Simulation summary

Calculations on the reaction O-H* + SiMe3Cl → O-SiMe2Cl* + CH4 (first ligand exchange) on low-cristobalite SiO2(101) with 4.9 single silanol groups per square nanometre (1.63 nm² surface cell) with r2SCAN+rVV10 (remark: other bonds change too) yield a zero-point energy correction to the activation energy from the adsorbed state of -0.09 eV, a difference in zero-point energy between the transition state and the separated reactants of -0.06 eV and a ZPE correction to the reaction energy, separated reactants → separated products of -0.02 eV.

Calculations on the etch step (*Ge)2GeCl2 + Cl2(g) → (*Ge)GeCl3 + *GeCl (Cl2 breaking the Ge-Ge back bond; once the site has reacted with 1 Cl2) on Si0.5Ge0.5(100)-(2×1), with one Cl on each dimer atom (at a site where one Ge atom starts bonded to Cl at 2.14, Cl at 2.25, Ge at 2.43, Ge at 2.53 Å, 1.22 nm² cell) with r2SCAN+rVV10 (remark: includes the strain of a crowded layer; one random arrangement of the alloy) yield a zero-point correction to the activation barrier from the adsorbed state of 0.00 eV, a ΔZPE‡ (separated reactants → TS) of 0.01 eV, a zero-point energy correction to the pre-reaction adsorption energy of 0.01 eV and a zero-point energy correction to the reaction energy, from separated reactants to product of 0.04 eV.

With r2SCAN+rVV10, we obtain for the reaction H* + H* → H2(g) (recombinative desorption) at two neighbouring atoms of a step's edge (Si-H and Si-H) on hydrogen-passivated silicon (001) 2×1 surface having SB steps without rebonded edge atoms (4.73 nm² surface cell) a zero-point energy difference between transition state and initial state of -0.11 eV and a ZPE correction to the reaction energy, with separated products as the final state of -0.15 eV.

With r2SCAN+rVV10, we obtain for the reaction H2O(g) → OH* + H* (dissociative adsorption) at neighbouring atoms of two dimers in one row (bare Ge and bare Ge) on clean Ge(001)-(2×1) surface (2.56 nm² surface cell) a zero-point energy correction to the activation energy from the adsorbed state of -0.16 eV, a difference in zero-point energy between the transition state and the separated reactants of -0.07 eV, a ΔZPE_ads before reaction of 0.09 eV and a zero-point energy correction to the reaction energy from the separated reactants to the product of -0.02 eV.